With HISS, we obtain for tetragonal Hf2WSi2 (P4/mbm) a calculated VBM–CBM gap of 0.00 eV.
Calculations on a substitutional Cd impurity at the Al site (site 3 of 4) in trigonal GaAl2N2As (P3m1) (1 of 16 replaced) with MACE-MPA-0 (machine-learned potential) yield a substitution energy E_sub of 3.39 eV.
Calculations on a neutral Se vacancy (next to 1 Cd, 1 Mg and 2 Zn) in monoclinic MgCdZnSe3 (Cm) (pure-element reservoirs, 36-atom supercell) with WC (remark: doubtful: it includes the strain energy of another functional's geometry) yield a defect formation energy of 3.26 eV.
With r2SCAN, we obtain for the (110) surface of Ba2SrGa (P4/mmm) (14.5 Å film) an average DOS within approximately ±0.2 eV of the Fermi level of 0.859 states/eV per atom.
With PBEsol, we obtain for NaSbSe2 (C2/m) an atomic volume of 25.3 Å³/atom.
Calculations on K2NaLiTe2 (P-4m2) with r2SCAN yield an atomic volume of 32.7 Å³/atom.
Calculations on a substitutional Fe impurity at the Co site (site 1 of 5) in tetragonal Mn3Co5Ni2 (P4mm) (x_Fe = 20%) with PBEsol (remark: not the ground state; doubtful) yield an average DOS within approximately ±0.4 eV of the Fermi level of 1.348 states/eV per atom, a spin polarization ratio near the Fermi energy of -1.66 %, a total spin moment ms of the cell of 8.097 μB and a maximum site-projected spin moment of 2.404 μB.
Calculations on Cd2Zn4S5Se (Pm) with EV93 yield a calculated widest band gap in the vicinity of the Fermi level of 2.196 eV and a calculated energy gap between occupied and unoccupied states of 2.196 eV.
With r2SCAN, we obtain for hexagonal Ta2VFe3 (P63/mmc) (remark: doubtful: it includes the strain energy of another functional's geometry) a heat of formation of -0.07 eV atom⁻¹.
Calculations on trigonal BeCdSSe (P3m1) with PBEsol yield an electron effective mass of 0.15 m₀.
Calculations on a neutral Ag vacancy in tetragonal HfRh2Ag (P4/mmm) (32 atoms per supercell) with r²SCAN+SOC yield an average DOS within approximately ±0.4 eV of the Fermi level of 0.853 states/eV per atom.
Calculations on a (001)-oriented tetragonal ScNi4As2 surface (P42/mnm) (7.4 Å thick film) with r2SCAN yield an average DOS within approximately ±0.2 eV of the Fermi level of 0.925 states/eV per atom.